Computed values

ScRh4In3 [Pmmm], -1.5% uniaxial strain along [010] | DFT (PBEsol) | volume: 16.1 Å³/atom
Hf3RhMn2Al3 [P-62m] | r2SCAN+rVV10 | volume: 16.7 Å³/atom